{"formula": "SrY2Zn6", "sg": "P6/mmm", "xc": "DFT (r2SCAN)", "ε″ (interband, 0.5 eV)": 73, "ε″ (interband, 0.75 eV)": 39, "ε″ (interband, 1 eV)": 27, "ε″ (interband, 1.25 eV)": 23, "ε″ (interband, 1.5 eV)": 14, "ε″ (interband, 2 eV)": 7.7}
{"formula": "MgIrSn2", "sg": "Cmcm", "xc": "DFT (r2SCAN)", "G [GPa]": 49.2, "Young's modulus E [GPa]": 128, "Poisson ratio": 0.30, "ρ [g/cm³]": 9.24, "bulk modulus of elasticity [GPa]": 107, "A^U": 0.44}
{"formula": "Na3YbF7", "sg": "Cm", "xc": "hybrid DFT (HSE06)", "calculated minimum direct energy gap [eV]": 0.11}
{"formula": "Ca3Ag6Sn5", "sg": "Immm", "xc": "DFT (r2SCAN)", "unscreened free-carrier plasma energy ħω_p [eV]": 4.24, "minimum unscreened plasma energy over polarizations [eV]": 3.33, "energy of the lowest-lying plasmon [eV]": 11.30, "Q_LSP (−ε′/ε″) at 633 nm": 0.02, "percentage of solar radiation absorbed by an opaque slab [%]": 43, "VLT (10 nm film) [%]": 23}